{"formula": "HgZn₃S₃Se", "sg": "No. 156", "xc": "WC", "calculated E_gap [eV]": 0.70}
{"formula": "Ga₂AlSbAs₂", "sg": "No. 21", "xc": "GGA-PBEsol", "calculated E_gap [eV]": 0.00}
{"formula": "BaSeBr", "sg": "Immm", "case": "-4.5% uniaxial strain along [010], other dimensions held", "xc": "HSE06 hybrid DFT", "calculated E_gap [eV]": 2.37}
{"formula": "Zr3V2CN4", "sg": "P3m1", "xc": "HSE06 hybrid DFT", "calculated E_gap [eV]": 0.00}
{"formula": "LaMnCoGe2", "sg": "I-4m2", "xc": "HSEsol", "calculated E_gap [eV]": 0.00}
{"formula": "ScAlIn", "sg": "No. 216", "xc": "HSE06 hybrid DFT", "calculated E_gap [eV]": 0.00}
{"formula": "HfSSe", "sg": "No. 156", "case": "with the lattice vectors of MoSSe", "xc": "HISS+SOC", "calculated E_gap [eV]": 0.00}
{"formula": "Ge₃N₄", "sg": "No. 220", "xc": "HSE06 hybrid DFT", "calculated E_gap [eV]": 3.47}
{"formula": "Ag₅Ge", "sg": "No. 12", "xc": "HSE06 hybrid DFT", "calculated E_gap [eV]": 0.00}
{"formula": "Co₃Pt₆Cu₂Ni", "sg": "No. 12", "xc": "rVV10", "calculated E_gap [eV]": 0.00}
{"formula": "Ir₂Cu₂Pd", "sg": "No. 166", "xc": "HSE06 hybrid DFT", "calculated E_gap [eV]": 0.00}
{"formula": "Li₃H₃I₂ClBr₃", "sg": "No. 8", "case": "(001) plane strained biaxially by +1%", "xc": "AM05", "calculated E_gap [eV]": 4.01}
{"formula": "Al₄S₄TeSe", "sg": "No. 8", "xc": "HSE06+D3(BJ)", "calculated E_gap [eV]": 1.45}
{"formula": "Ti₃Au₂Ga", "sg": "No. 123", "case": "with the lattice vectors of Ti₃Pt₂Ga", "xc": "r²SCAN+SOC", "calculated E_gap [eV]": 0.00}
{"formula": "LaPt₂Zn₃", "sg": "No. 191", "case": "with the lattice vectors of SrPt₂Zn₃", "xc": "HSE06 hybrid DFT", "calculated E_gap [eV]": 0.00}
{"formula": "In2PAs", "sg": "R3m", "xc": "HSE06 hybrid DFT", "calculated E_gap [eV]": 0.77}